Calculated properties

We ran transition-state theory on optB88-vdW//r2SCAN+rVV10 on the reaction HfCl4 → HfCl3* + Cl* at a full inhibitor layer of hexafluoroacetylacetone (enol) (bound by Hhfac → C5HO2F6* + ½ H2; 2.0 per nm²) on clean (110) facet of W (10 Pa gas pressure, 1.48 nm² cell) (remark: not checked against measurements; an unconfirmed saddle; with estimated vibrations) and found that its base-10 logarithm of the reverse rate coefficient in s⁻¹ at 250 °C is 11.7 and its log10 of the one-way (forward) rate per site in s⁻¹ at 250 °C, with no reverse reaction is 4.1.
When the reaction TiCl4 → TiCl3* + Cl* at a full inhibitor layer of butanethiol (bound by BuSH → C4H9S* + ½ H2; 5.6 per nm²) on bare TiN(100) slab (10 Pa gas pressure, 1.78 nm² cell) is calculated with transition-state theory on rev-vdW-DF2//r2SCAN+rVV10 (remark: not checked against measurements; from a constrained structure, not a true saddle; other bonds change too; the inhibitors move aside, over an unknown barrier; the reference layer relaxed to a lower form; the top may be a constrained point on the way into the layer; with estimated vibrations), the base-10 logarithm of the reverse rate coefficient in s⁻¹ at 250 °C is 0.2.
When the reaction Ru(chd)(CO)3 → Ru(chd)(CO)2* + CO* (Ru(chd)(CO)3 = tricarbonyl(1,3-cyclohexadiene)ruthenium) at a full inhibitor layer of butanethiol (bound by BuSH → C4H9S* + ½ H2; 5.7 per nm²) on clean (0001) facet of Ru (10 Pa gas pressure, 1.57 nm² cell) is calculated with transition-state theory on rev-vdW-DF2//r2SCAN+rVV10 (remark: not checked against measurements; a spectator ligand has slipped on or left its metal; from a constrained structure, not a true saddle; the inhibitors move aside, over an unknown barrier; the top may be a constrained point on the way into the layer; with estimated vibrations), the base-10 logarithm of the reverse rate coefficient in s⁻¹ at 250 °C is -8.0.